Within MACE-MPA-0 (machine-learned potential), Heusler Fe$_2$MnSi is found to have a formation energy from the elements of -0.34 eV atom⁻¹.